Crystal; Symmetry; Case; Method; Typical distance from S to the nearest S [Å]; Typical distance from S to the nearest N [Å]; Typical distance from S to the nearest Ta [Å]; Typical distance from N to the nearest N [Å]; Typical distance from N to the nearest Ta [Å]; Typical distance from Ta to the nearest Ta [Å]
Ta2N; P-3m1; randomly distributed substitutional S on N sites, c = 3.0/100 per lattice site, or 9% relative to N sites only; DFT-PBEsol; 4.66; 3.11; 2.34; 3.07; 2.16; 2.95